r2SCAN+rVV10 run on slab model of the orthorhombic Pca21 ZrO2 (011) surface (free-standing, 8 cation layers), polar c axis, NH2⁻ groups added to the positive face and H⁺ ions to the negative face, 1 of each per 38 Å² surface cell (remark: not checked against measurements) finished: cation layer 1 effective coordination number (layers numbered from the +P face) = 5.6, cation layer 2 effective coordination number (layers numbered from the +P face) = 6.5, cation layer 3 effective coordination number (layers numbered from the +P face) = 6.8, cation layer 4 effective coordination number (layers numbered from the +P face) = 6.7, cation layer 5 effective coordination number (layers numbered from the +P face) = 6.7, cation layer 6 effective coordination number (layers numbered from the +P face) = 6.7
r2SCAN+rVV10 run on m-HfO2 (-111) slab in vacuum (P21/c, 5 cation layers), with 3 adsorbed H2O per face in a 44 Å² surface unit cell (remark: not checked against measurements) finished: effective coordination number (ECoN) of cation layer 1, counted from the surface (average of the two surfaces) = 6.8, effective coordination number (ECoN) of cation layer 2, counted from the surface (average of the two surfaces) = 6.8, effective coordination number (ECoN) of cation layer 3, counted from the surface (average of the two surfaces) = 6.8
r2SCAN+rVV10 run on a free-standing (100) film of 6 cation layers cut from monoclinic (P21/c) Hf0.5Zr0.5O2, Hf and Zr in alternate planes, with 3 H2O taken up on each face per 27 Å² cell (remark: not checked against measurements) finished: effective coordination number (ECoN) of cation layer 1, counted from the surface (average of the two surfaces) = 6.8, effective coordination number (ECoN) of cation layer 2, counted from the surface (average of the two surfaces) = 6.8, effective coordination number (ECoN) of cation layer 3, counted from the surface (average of the two surfaces) = 6.8